Li2VOF4 (space group Cc) by HSE06 → computed VBM–CBM gap 3.72 eV